DFT results

HSE06 (relaxed in HSE06) predicts that the O-site F dopant in low-density a-InGaZnO4 (5.53 g/cc) (O site, original bond lengths 1.91 Å (Ga) and 2.01, 2.03, 2.19 Å (Zn)) (remark: a learned potential made the glass; not checked against measurements; one site in one model) has a (-1/+1) level's depth below the conduction band minimum of -0.43 eV.